Computed values

At the r²SCAN and r²SCAN+rVV10 level, arsenic dioxide (AsO<sub>2</sub>) (Pnma) shows a static k value of 10. According to HSE06 with spin–orbit coupling, holes in InSbS (Cm) has a thermoelectric power at 900 K and a carrier density of 1e+18 cm⁻³ of 624 μV K⁻¹, a thermoelectric power at 900 K and a carrier density of 1e+19 cm⁻³ of 429 μV K⁻¹, a thermoelectric power at 900 K and a carrier density of 1e+20 cm⁻³ of 235 μV K⁻¹ and a thermoelectric power at 900 K and a carrier density of 1e+21 cm⁻³ of 88 μV K⁻¹.